Computed values

ωB97M-V//r²SCAN+rVV10 predicts that an inhibitor layer of butanoic acid (bound by nPrCOOH + OH* → C4H7O2* + H2O) on non-crystalline Al<sub>2</sub>O<sub>3</sub> with 7.2 surface OH groups per square nanometer (simulation cell cross-section 1.11 nm²) (remark: r2SCAN+rVV10 missed its lab check on layers' densities and losses; one patch of a glass that a learned potential made; the slab has a lower form) has a maximum coverage before sites run out or added molecules gain over 1.0 eV less than the first of 4.5 molecules per nm².
RPBE//r²SCAN+rVV10 predicts that an inhibitor layer of acetic acid (bound by AcOH → C2H3O2* + ½ H2) on clean (111) surface of copper (simulation cell cross-section 1.48 nm²) (remark: r2SCAN+rVV10 missed its lab check on layers' densities and losses) has a maximum coverage before sites run out or added molecules gain over 0.5 eV less than the first of 5.4 molecules per nm².
rev-vdW-DF2//r²SCAN+rVV10 gives an inhibitor layer of butylamine (bound by BuNH2 + OH* → C4H10N* + H2O) on methylated amorphous SiO<sub>2</sub> with 2.8 Si-CH<sub>3</sub>/nm² and 1.4 OH/nm² (model of SiOCH) (simulation cell cross-section 1.45 nm²) (remark: r2SCAN+rVV10 missed its lab check on layers' densities and losses; another form might fill its gaps; one patch of a glass that a learned potential made; the slab may have a lower form; this layer may not form) a maximum coverage before sites run out or added molecules gain over 0.6 eV less than the first of 0.7 molecules per nm².
optB88-vdW//r²SCAN+rVV10 predicts that an inhibitor layer of HCOOH (bound by HCOOH → CHO2* + ½ H2) on clean (0001) surface of ruthenium (simulation cell cross-section 1.57 nm²) (remark: r2SCAN+rVV10 missed its lab check on layers' densities and losses) has a maximum coverage before sites run out or added molecules gain over 1.2 eV less than the first of 7.6 molecules per nm².